Calculated properties

Q: What does RPBE ΔSCF on r²SCAN+rVV10 geometries give for a surface Cu atom (bonded to H and 9 Cu, and to Al of the adsorbate; 0.1 Å above the adsorbate-free surface's top heavy atom) beside intact adsorbed AlHMe2 on bare Cu(111) (coverage 1.14 per nm²) (remark: its lab check passed, but had no case like this)?
A: The Cu 2p3/2 core-level binding energy (CLBE, Fermi-level reference, aligned to one measured peak) is 933.16 eV and the Cu 2p3/2 core-level shift with respect to the substrate line is 0.35 eV.